{"compound": "(211) thallium arsenic selenide surface", "space_group": "P213", "method": "r2SCAN+rVV10", "surface energy [J m-2]": 0.4}
{"compound": "GaKSb4", "space_group": "Pnma", "method": "HSE", "calculated direct gap E_g^dir [eV]": 0.83, "calculated density [g/cm^3]": 4.93, "formation energy with respect to competing phases [meV atom⁻¹]": -39}
{"compound": "Mg4FeRh5", "space_group": "P4/mmm", "system": "(105) surface", "method": "r²SCAN", "surface energy [J m-2]": 1.8}
{"compound": "PtGeTe", "space_group": "P213", "method": "r2SCAN+rVV10", "modulus of rigidity [GPa]": 76, "Young's modulus (Y) [GPa]": 191}
{"compound": "tantalum diboride", "space_group": "R-3m", "method": "linear response in r2SCAN", "electron-phonon mass enhancement parameter λ at the r2SCAN level": 0.56}
{"compound": "Ag4Li2Te2Se", "space_group": "P-3m1", "method": "r2SCAN+D4", "magnetization M [μ_B/atom]": 0.0}
{"compound": "HgCaCs2F6", "space_group": "Fm-3m", "method": "a learned potential, Reuss's bound at 300 K, on a structure that the potential relaxed and DFT didn't", "K_R (300 K, MLIP) [GPa]": 57.3}
{"compound": "CaZr2N3", "space_group": "P-3m1", "method": "r²SCAN", "magnetization M [μ_B/atom]": 0.0}
{"compound": "Hf2Au3NaO6", "space_group": "C2/m", "method": "HSE", "calculated band gap [eV]": 2.9}
{"compound": "Pr2Cs4Se3S4", "space_group": "P2", "system": "gap: HSE06, wavelength: 589, thickness: 500", "method": "an independent-particle absorption spectrum (r2SCAN, shifted to HSE06's gap)", "remark": "4f levels left out", "calculated blueshift of the optical absorption onset from the electronic band gap [eV]": 0.21, "n(589 nm)": 2.50, "Δn(589 nm)": 0.765}
{"compound": "(13-1) Pt2LaSr7 surface", "space_group": "C2", "method": "r²SCAN", "surface energy [J m-2]": 0.5}
{"compound": "chalcopyrite copper indium disulfide", "method": "r²SCAN", "calculated direct gap E_g^dir [eV]": 0.36, "measured": "band gap = 1.55 eV (bulk)"}
{"compound": "Pa2Si2O9", "space_group": "Pmmn", "method": "r²SCAN", "volume [Å^3/atom]": 15}
{"compound": "(31-1) Nb3TiHf2O9N3 surface", "space_group": "P21", "method": "r²SCAN", "surface energy [J m-2]": 1.4}
{"compound": "MgBiEr3Se3", "space_group": "Pm-3m", "method": "r2SCAN+rVV10, for the best-conducting or the mean polarisation", "remark": "above a zero of ε1 at 1.86 eV that is too damped to count", "lowest plasmon energy ħω_p (highest-conductivity or averaged polarization) [eV]": 15.84}
{"compound": "Ti2BiAgO6", "space_group": "R3", "method": "r2SCAN with the gap of HSE06, with independent particles", "film extinction coefficient at 633 nm": 0.00, "film n at 633 nm": 2.45}
{"compound": "SnRh3Ge2", "space_group": "P-62m", "system": "NM calculation", "method": "r²SCAN", "E_form [eV/atom]": -0.5}
{"compound": "Zr4O5N2", "space_group": "I4cm", "method": "r²SCAN", "κ_L along a at 300 K (BTE, r2SCAN) [W/(m K)]": 6.58, "κ_lat,b (300 K, BTE, r2SCAN) [W/(m K)]": 6.58, "r2SCAN BTE lattice thermal conductivity along c at 300 K [W/(m K)]": 7.09, "phonon mean free path at which the normalized cumulative κ_L reaches 0.5 (BTE with r2SCAN, T = 300 K) [nm]": 84.2, "r2SCAN-BTE orientationally averaged lattice thermal conductivity at 300 K in the isotopically pure limit [W/(m K)]": 6.77, "four-phonon (4ph) share of scattering among the phonons responsible for heat transport at 300 K from the Peierls–Boltzmann equation in r2SCAN [%]": 3.9}
{"compound": "IrBa2H5", "space_group": "P4/nmm", "method": "HSE", "calculated band gap [eV]": 0.8}
{"compound": "Na2PbNiO4", "space_group": "C2/c", "method": "r²SCAN", "bulk modulus B [GPa]": 98}
{"compound": "MnZn2O3", "space_group": "Cmc21", "method": "HSE", "calculated band gap [eV]": 2.0}
{"compound": "divanadium pentoxide", "space_group": "P4", "method": "r2SCAN+rVV10", "modulus of rigidity [GPa]": 39, "Young's modulus (Y) [GPa]": 88}
{"compound": "NiAs-type magnesium polonide", "space_group": "P63/mmc", "method": "derived from AMSET without the carriers' screening of phonons (r2SCAN's bands fitted to HSE06's, with spin-orbit coupling), and from the phonons' Boltzmann equation (r2SCAN+rVV10)", "maximum n-type thermoelectric figure of merit at 900 K (κ_L scaled from 300 K)": 0.81}
{"compound": "Sn5CdRh4NbSc4Li5", "space_group": "Cm", "method": "r2SCANh", "E_form [eV/atom]": -0.7}